Simulation summary

YNi2Si in #62 was studied in r2SCAN meta-GGA, where its electrons per atom (filled shells, Y 4d) equals 2.2, its band centre from the Fermi level (filled shells, Y 4d) equals -2.78 eV, its electrons per atom (filled shells, Ni 3d) equals 8.9, its band centre from the Fermi level (filled shells, Ni 3d) equals -2.14 eV, its electrons per atom (filled shells, Si 3p) equals 3.2 and its band centre from the Fermi level (filled shells, Si 3p) equals -3.73 eV.
Sr2IrPtZn6 in Fm-3m was studied in r2SCAN meta-GGA, where its formation energy equals -0.41 eV per atom.
Within r2SCAN meta-GGA, AlB2 in #191 is found to have a states at the Fermi level per eV per atom of its element (Al 3p) of 0.067 and a states at the Fermi level per eV per atom of its element (B 2p) of 0.074.
Within r2SCAN+U, MgCrSF5 in #2 is found to have a mean Bader charge (Mg) of 1.80 e, a mean Bader charge (Cr) of 1.98 e, a mean Bader charge (S) of 0.13 e and a mean Bader charge (F) of -0.78 e.
C8H16N2O12Se2V2 in P-1 was studied in r2SCAN+rVV10, where its gap slope with pressure equals -59.8 meV/GPa, its theoretical gap slope with log volume equals 1.40 eV, its theoretical least direct gap slope with log volume equals 1.34 eV, its log moment slope with log volume equals 0.10 and its hydrostatic bulk modulus equals 23.5 GPa.
C16H13N3S in #2 was studied in r2SCAN+rVV10, where its elastic constant (C24) equals 0.5 GPa, its elastic constant (C25) equals -0.9 GPa, its elastic constant (C26) equals 2.6 GPa, its elastic constant (C34) equals -3.2 GPa, its elastic constant (C35) equals 0.1 GPa and its elastic constant (C36) equals 1.0 GPa.
Fe2B7 in Pbam was studied in r2SCAN meta-GGA, where its interband ε2 (3 eV) equals 12 and its interband ε2 (5 eV) equals 9.9.
NbRh3Zn2 in #65 was studied in r2SCAN meta-GGA, where its bulk modulus equals 208 GPa.
Sc3Mg3PdGe2 in #189 was studied in r2SCAN meta-GGA, where its electrons per atom (filled shells, Ge 4p) equals 3.8 and its band centre from the Fermi level (filled shells, Ge 4p) equals -2.53 eV.
TiVS3 in #11 was studied in r2SCAN meta-GGA, where its shear modulus equals 47.1 GPa, its Young's modulus equals 115 GPa, its Poisson ratio equals 0.22, its density equals 3.69 g/cm³, its hydrostatic bulk modulus equals 67.6 GPa and its universal anisotropy index equals 0.46.
YMgPt4 in #216 was studied in r2SCAN meta-GGA, where its reflectance (450 nm) equals 57 %, its reflectance (550 nm) equals 57 %, its reflectance (633 nm) equals 53 % and its reflectance (650 nm) equals 53 %.
CaCoC in #2 was studied in r2SCAN meta-GGA, where its site moments (Co) equals 0.24 μB.
TlAgRe2O8 in #12 was studied in r2SCAN+rVV10, where its distance to the next valence band equals 0.12 eV.
MgZrPdAu in #216 was studied in r2SCAN meta-GGA, where its formation energy equals -0.66 eV per atom.
Sr4YTi5O15 in #12 was studied in HSE06 hybrid DFT, where its sizes of the largest moments within atomic spheres (Ti) equals 0.13 μB.
C16H14CuIN2S3 in #2 was studied in r2SCAN+rVV10, where its electron density of states mass equals 3.9 m_e, its effective density of conduction states at 300 K equals 1.9e+20 per cm³, its distance to the next conduction band equals 0.04 eV, its hole mass equals 28 m_e, its hole density of states mass equals 12 m_e and its effective density of valence states at 300 K equals 1e+21 per cm³.